Formula, System, Functional, Remark, Result
reaction Rh(acac)(cod)* → Rh(cyclo[CH2CH2CHCHCH2CHCHCH])(acac)* + H* on Rh(211) precovered with 4.5 Si per nm², "1.78 nm² cell, acac: acetylacetonate, cod: 1,5-cyclooctadiene", optB88-vdW//rev-vdW-DF2, the same calculation in rev-vdW-DF2 missed its lab check on clean surfaces' barriers, activation barrier relative to the adsorbed reactant 1.09 eV; energy of the activated complex relative to the reactant in the gas phase -2.11 eV
c-In2O3, "Ga–Ga defect pair (Ga_{In}–Ga_{In}), charge +1, spin 1/2, on the In site with 6 O at a mean 2.18 Å and the In site with 6 O at a mean 2.19 Å, about C1 symmetry, nucleus: O with 1 Ga at 2.08 Å and 2 In at 2.19 to 2.31 Å, with the most spin", PBEsol on HSE06 geometries, -, isotropic ¹⁷O hyperfine constant A_iso -24.7 MHz; uniaxial hyperfine constant b of the oxygen-17 nucleus (A∥ = a + 2b) -86.4 MHz; ¹⁷O quadrupole coupling constant -7.49 MHz; site spin magnetisation (Voronoi-cell integration) 0.586 electrons
non-crystalline In–Ga–Zn oxide with [In]:[Ga]:[Zn] = 1:3:6, "O atom (neighbours Ga at 1.83 Å (which has 4 O), Ga at 1.89 Å (4 O), In at 2.25 Å (6 O)), defect-free, quenched sample 5", r2SCAN ΔSCF, not checked against measurements; a learned potential made the glass, "O 1s chemical shift in binding energy, referenced to the average of all O sites in the defect-free film 0.36 eV"
amorphous Y2O3 network, "reaction Y-O + HBr → Y-Br + H-O of one molecule with one Y-O bond, at one 2.21 Å bond picked as typical, with the attacked Y bonded to 6 O, and the leaving O to 4 Y at angles of 100°, 104° and 123° to the bond", r2SCAN+rVV10, this method missed its lab check on reaction energies; a learned potential made the glass; other bonds change too; the search is unsure in glasses with a metal; the molecule falls apart with no barrier; the attacked bond doesn't fully break, "reaction free energy (25 °C, 1 bar of each gas) 0.35 eV; reaction free energy (400 °C, 1 bar of each gas) 0.97 eV; reaction free energy (900 °C, 1 bar of each gas) 1.77 eV"